DFT results

Formula & Symmetry & System & Theory & Remark & Engineering shear strain γ at the ideal shear strength [%] \\
\hline
tetragonal Ti2N (dititanium nitride) & P42/mnm & anti-rutile-type structure, in shear on (010) along [001], other stresses relaxed & r2SCAN meta-GGA & not checked against measurements & 17.5 \\
Cu3Sn & Pmmn & D0a structure, axes b < c < a, in shear on (010) along [001], other stresses relaxed & RPBE & not checked against measurements & 12.1 \\
hexagonal InN (indium(III) nitride) & P63mc & wurtzite phase, under pure shear stress on the (0001) plane in the [2-1-10] direction & DFT (PBEsol) & not checked against measurements & 26.6 \\
orthorhombic Rh2Si & Pnma & Co2Si-type, b < a < c, (101)[010] shear, all other stress components relaxed & r2SCAN meta-GGA & not checked against measurements & 12.2 \\
cubic RuSi (ruthenium monosilicide) & Pm-3m & under (110)[1-10] shear, all other stress components relaxed & RPBE & not checked against measurements; in r2SCAN an instability sets in before the peak & 15.1 \\
MoP & P-6m2 & WC-type structure, in shear on (10-10) along [-12-10], other stresses relaxed & DFT (PBEsol) & not checked against measurements & 19.6 \\
orthorhombic HfO2 (hafnia) & Pca21 & polar orthorhombic phase (b < c < a), resolved shear on (001) in [100], other stresses zero & DFT (PBEsol) & not checked against measurements; the functionals may not fail in the same way & 7.9 \\
hexagonal InP (indium(III) phosphide) & P63mc & wurtzite phase, under pure shear stress on the (0001) plane in the [2-1-10] direction & RPBE & not checked against measurements & 30.1 \\
tetragonal RuO2 (ruthenium(IV) oxide) & P42/mnm & rutile-type, (001)[010] shear, all other stress components relaxed & r2SCAN meta-GGA & not checked against measurements & 33.7 \\
BN & P63mc & wurtzite structure, in shear on (0001) along [1-100], other stresses relaxed & RPBE & not checked against measurements; in r2SCAN an instability sets in before the peak & 28 \\
CuI & F-43m & in shear on (111) along [-1-12], other stresses relaxed & RPBE & not checked against measurements & 23.4 \\